First-principles data

| compound | space group | method | energy offset between the first and second valence bands [eV] |
|---|---|---|---|
| Cs2RbVO4 | P21/m | r2SCAN meta-GGA | 0.00 |
| BaP₃ | C2/m | r2SCAN meta-GGA | 0.44 |